Calculated properties

Task: estimate the scalar-relativistic PBE0 result for a pair of neutral Ca atoms in vacuum (lowest electronic state found, head-on collision, by centre-of-mass energy) (remark: not checked against measurements).
Answer: distance of closest approach (at 1 eV) 2.792 Å, distance of closest approach (at 3 eV) 2.164 Å, distance of closest approach (at 10 eV) 1.671 Å, distance of closest approach (at 30 eV) 1.326 Å, distance of closest approach (at 100 eV) 0.975 Å and distance of closest approach (at 300 eV) 0.724 Å

Task: estimate the scalar-relativistic CCSD(T) result for a single gas-phase pair of neutral Zr and Lu atoms (lowest electronic state found, head-on collision, by centre-of-mass energy) (remark: not checked against measurements).
Answer: distance of closest approach (at 10 eV) 1.673 Å and distance of closest approach (at 30 eV) 1.441 Å

Task: estimate the scalar-relativistic r2SCAN result for an isolated pair of neutral Ti and Hf atoms (lowest electronic state found, head-on collision, by centre-of-mass energy) (remark: not checked against measurements).
Answer: distance of closest approach (at 300 eV) 0.834 Å, distance of closest approach (at 1000 eV) 0.614 Å and distance of closest approach (at 3000 eV) 0.4406 Å

Q: What does scalar-relativistic ωB97M-V give for a single gas-phase pair of neutral F and Sn atoms (lowest electronic state found, head-on collision, by centre-of-mass energy) (remark: not checked against measurements)?
A: The distance of closest approach (at 1 eV) is 1.472 Å, the distance of closest approach (at 3 eV) is 1.427 Å, the distance of closest approach (at 10 eV) is 1.320 Å, the distance of closest approach (at 30 eV) is 1.164 Å, the distance of closest approach (at 100 eV) is 0.936 Å and the distance of closest approach (at 300 eV) is 0.699 Å.

Q: What does scalar-relativistic r2SCAN give for a single gas-phase pair of neutral Zn and Te atoms (lowest electronic state found, head-on collision, by centre-of-mass energy) (remark: not checked against measurements)?
A: The distance of closest approach (at 1000 eV) is 0.640 Å and the distance of closest approach (at 3000 eV) is 0.4589 Å.

Q: What does scalar-relativistic MP2 give for a single gas-phase pair of neutral Ga and Ag atoms (lowest electronic state found, head-on collision, by centre-of-mass energy) (remark: not checked against measurements)?
A: The distance of closest approach (at 1 eV) is 1.839 Å, the distance of closest approach (at 3 eV) is 1.743 Å, the distance of closest approach (at 10 eV) is 1.567 Å, the distance of closest approach (at 30 eV) is 1.356 Å, the distance of closest approach (at 100 eV) is 1.105 Å and the distance of closest approach (at 300 eV) is 0.866 Å.

Task: estimate the scalar-relativistic MP2 result for a single gas-phase pair of neutral N and O atoms (lowest electronic state found, head-on collision, by centre-of-mass energy) (remark: not checked against measurements).
Answer: distance of closest approach (at 1000 eV) 0.2326 Å and distance of closest approach (at 3000 eV) 0.1281 Å

Q: What does scalar-relativistic Hartree-Fock give for a single gas-phase pair of neutral Fe and Cd atoms (lowest electronic state found, head-on collision, by centre-of-mass energy) (remark: not checked against measurements)?
A: The distance of closest approach (at 1000 eV) is 0.609 Å and the distance of closest approach (at 3000 eV) is 0.4335 Å.

Task: estimate the scalar-relativistic CCSD(T) result for a single gas-phase pair of neutral Ga and Cs atoms (lowest electronic state found, head-on collision, by centre-of-mass energy) (remark: not checked against measurements).
Answer: distance of closest approach (at 1 eV) 2.423 Å, distance of closest approach (at 3 eV) 2.164 Å, distance of closest approach (at 10 eV) 1.816 Å, distance of closest approach (at 30 eV) 1.494 Å, distance of closest approach (at 100 eV) 1.161 Å and distance of closest approach (at 300 eV) 0.903 Å

Task: estimate the scalar-relativistic CCSD(T) result for a single gas-phase pair of neutral Kr and Cs atoms (lowest electronic state found, head-on collision, by centre-of-mass energy) (remark: not checked against measurements).
Answer: distance of closest approach (at 1000 eV) 0.699 Å and distance of closest approach (at 3000 eV) 0.4897 Å

Task: estimate the scalar-relativistic CCSD(T) result for a single gas-phase pair of neutral Ge and Hg atoms (lowest electronic state found, head-on collision, by centre-of-mass energy) (remark: not checked against measurements).
Answer: distance of closest approach (at 1 eV) 2.078 Å, distance of closest approach (at 3 eV) 1.912 Å, distance of closest approach (at 10 eV) 1.674 Å, distance of closest approach (at 30 eV) 1.432 Å, distance of closest approach (at 100 eV) 1.165 Å and distance of closest approach (at 300 eV) 0.929 Å

Task: estimate the scalar-relativistic r2SCAN result for a single gas-phase pair of neutral Ti and Lu atoms (lowest electronic state found, head-on collision, by centre-of-mass energy) (remark: not checked against measurements).
Answer: distance of closest approach (at 300 eV) 0.831 Å, distance of closest approach (at 1000 eV) 0.611 Å and distance of closest approach (at 3000 eV) 0.4387 Å